{"formula": "PbGd2Br2", "sg": "P-3m1", "xc": "r2SCAN+rVV10 shifted to the HSE06 gap", "computed offset of the absorption onset above the band gap [eV]": 0.57, "direct absorption edge (α = 10 μm⁻¹) [eV]": 0.89, "η_max of an ideal 0.5 μm thick solar cell (direct transitions only) [%]": 1.9}